Calculated properties

magnesium zinc tungsten oxide (MgZnW2O8) (#3)
functional: PET-OMat-S (machine-learned potential)
softest optical mode frequency at q = 0 (negative if unstable): 105.8 cm^-1